Simulation summary

formula  symmetry  system  theory  remark  result  experiment
PbPtI₆  C2/m  -  r2SCAN+rVV10  -  ΔHf -0.31 eV/atom  -
C9H10ClF2NPd  P-1  -  r2SCAN+rVV10  -  average N Bader charge -1.01 e; average H Bader charge 0.06 e; average Pd Bader charge 0.55 e; average C Bader charge 0.20 e; average Cl Bader charge -0.54 e; average F Bader charge -0.69 e  -
MgCo₆SbAs₃  P-6m2  -  DFT-r2SCAN  -  per-atom electron population of the occupied As(4s) states 1.7; occupied As 4s band center relative to the Fermi level -12.10 eV; per-atom electron population of the occupied As(4p) states 3.9; occupied As 4p band center relative to the Fermi level -4.54 eV  -
LaCu2SnN  Cmcm  -  DFT-r2SCAN  metallic, and in good metals electrons carry most of the heat  bulk modulus divided by modulus of rigidity 2.37; P-wave velocity VP 4.54 km s⁻¹; shear wave velocity 2.36 km s⁻¹; mean sound speed 2.64 km s⁻¹; Debye temp. 302 K; κ_min 0.76 W/m-K  -
YCuGa2  Cmcm  -  DFT-r2SCAN  -  per-atom electron population of the occupied Ga(4p) states 2.4; occupied Ga 4p band center relative to the Fermi level -3.15 eV  -
Pd₈AuSn₆  R-3  -  DFT-r2SCAN  -  CIELAB lightness L* 81; CIELAB a* 2; b* coordinate in CIELAB colour space 3; CIE 1976 a,b chroma 4  -
LaScAu  P4/nmm  -  DFT-r2SCAN  -  hyperbolic bandwidth 0.00 eV; mean imaginary part of the interband dielectric function from 800 to 2500 nm 22  -
CaAl2Ge2  P63/mmc  -  DFT-r2SCAN  -  unscreened Drude ħω_p 1.51 eV; minimum unscreened ħω_p over polarizations 1.34 eV; lowest plasmon frequency 14.42 eV; interband threshold energy Eib 0.71 eV; opaque-surface solar absorptance α_sol 58 %; luminous transmittance of a 10 nm thick film 28 %  -
CaNb(BO₃)₂  R-3  -  DFT-r2SCAN  -  onset of opposite-spin states below the top of the valence band 3.35 eV; opposite-spin CBM relative to the overall CBM 0.38 eV  -
In₂PuO₆  P4₂/mnm  -  r2SCAN+U  -  average In Bader charge 2.03 e; average Pu Bader charge 2.73 e; average O Bader charge -1.13 e  -
SrIr₃Cu₂  P6/mmm  -  DFT-r2SCAN  -  theoretical Eg 0.00 eV  -
MnNi₃  Pmmn  -  DFT-r2SCAN  -  net spin moment 1.41 μB per atom  MnNi3 (phase not stated): saturation moment per atom = 1.02 μB
Mg₂Rh₅B₃  P4/mbm  -  DFT-r2SCAN  -  avg. Bader vol. (Mg) 5.0 Å³; avg. Bader vol. (Rh) 16.6 Å³; avg. Bader vol. (B) 7.8 Å³  -
ZnPt₂RhO₆  Cmmm  -  DFT-r2SCAN  -  B 218 GPa  -
CePaTi₂O₈  I-4  -  DFT-HSE06  -  magnitude of the largest Ce magnetic moment within atomic spheres 0.93 μ_B  -
Sc₃Pd₄Sn  P4/mmm  -  DFT-r2SCAN  -  ΔHf -0.87 eV/atom  -
BaAuScTe₃  C2/m  -  r2SCAN+rVV10  -  average Ba Bader charge 1.37 e; average Au Bader charge -0.30 e; average Sc Bader charge 1.70 e; average Te Bader charge -0.92 e  -
Nb₂S₉  P-1  -  r2SCAN+rVV10  -  electron effective mass for density of states calculations 3.4 m_e; electron effective density of states (Nc) at 300 K 1.5e+20 cm⁻³; energy difference between the first and second conduction bands 0.05 eV; hole effective mass mp* 3.7 m_e; m*_DOS,h 3.3 m_e; VB effective density of states at 300 K 1.5e+20 cm⁻³  -
YPdAuIn  F-43m  -  DFT-r2SCAN  -  per-atom electron population of the occupied In(5s) states 1.2; occupied In 5s band center relative to the Fermi level -6.02 eV; per-atom electron population of the occupied In(5p) states 2.4; occupied In 5p band center relative to the Fermi level -2.92 eV  -
BaInSn₃  Cmcm  119Sn nuclear gamma resonance (NGR) spectrum  DFT-r2SCAN  -  average isomer shift relative to CaSnO₃ or SnO₂ 2.34 mm/s  -
ThCr2Si2-type BaPd₂As₂  I4/mmm  -  DFT-r2SCAN  -  optical reflectivity R at 450 nm 42 %; optical reflectivity R at 550 nm 51 %; optical reflectivity R at 633 nm 55 %; optical reflectivity R at 650 nm 55 %  -
Sr₂UVS₆  P-1  -  DFT-r2SCAN  -  magnitude of e²qQ/h at the V site 6.83 MHz; V NQR frequency ν_NQR (highest line) 1.35 MHz  -
Cs₂HgFeBr₆  I4/mmm  -  DFT-HSE06  -  magnitude of the largest Fe magnetic moment within atomic spheres 3.61 μ_B  -
CrAl2  Cmcm  -  DFT-r2SCAN  -  minimum Al–Al interatomic distance 2.60 Å; minimum Cr–Al interatomic distance 2.61 Å  -